Simulation summary

[SevenNet-l3i5+D3(BJ) (machine-learned potential)] Sb2ScAlO6 [R3m]: volume per atom = 13.0 Å³/atom
[r²SCAN] C15 YbFe2 (remark: 4f moments left out): density of states N(E) averaged over approximately E_F ± 0.4 eV = 1.055 states/eV per atom, spin polarisation near the Fermi level = -58.41 %, highest spin moment of any atom = 2.387 μ_B
[LDA] magnesium sesquicarbide(010) surface [C2/m], 11.6 Å thick layer: ionisation energy = 4.45 eV
[r²SCAN] LaScAl2 [P4/mmm], Zn replacing Al (Zn(Al)), 5% Zn doping: a-axis lattice constant = 3.582 angstrom, unit-cell parameter c = 7.239 angstrom, doped-site bond distance d_avg, averaged over the 13 nearest neighbours = 3.230 angstrom, volume change per atom = -0.317 %
[r²SCAN] Co5Ge3(10-11) surface [P6_3/mcm], 5.6 Å thick layer: nearest-neighbor distance averaged over all atoms = 2.374 angstrom, film thickness measured between the outermost atomic centers = 4.739 angstrom, separation of the closest pair of atoms = 2.305 angstrom
[DD-RSH-CAM] Cs2Rb2AgAuP2 [C2]: calculated band gap E_g = 1.98 eV
[TASK] Mg2Y3Au3In(010) surface [Amm2], 19.5 Å thick layer: calculated band gap E_g = 0.00 eV
[PET-OMAD-S (machine-learned potential)] RbK2Cl3(010) surface [Immm], 12.7 Å thick layer: specific surface energy = 0.12 J m-2